Simulation summary

We ran HSE06 hybrid DFT on the (100) facet of CaTiN2 (calcium titanium nitride) (Pmmn) (9.0 Å thin film) and found that its ionisation energy is 4.17 eV. When the (100) surface of In3PAs2 (Imm2) (8.5 Å film) is calculated with r2SCAN meta-GGA, the ionisation energy is 5.25 eV. When an atomically thin sheet of ordered GaSe0.5S0.5 is calculated with r2SCAN+D4, the ionisation energy is 6.21 eV. We ran HSE06 hybrid DFT on the (010) facet of Mg2Si (magnesium silicide) (Pnma) (8.3 Å thin film) and found that its ionisation energy is 3.92 eV.